Simulation summary

Compound; Space group; System; Method; Atomic volume [Å^3/atom]
SnGe₂S₃; C2/m; -; MACE-MPA-0 (machine-learned potential); 21.9
Ti₆AlSiC₄; P6̄m2; -; DFT (PBEsol); 12.1
InGaAlAs3; Pmm2; +1.5% uniaxial strain along [001]; PET-MAD-S 1.6+D3(BJ) (machine-learned potential); 24.4
Co2AgCu2; R-3m; -; EAM (force field); 12.9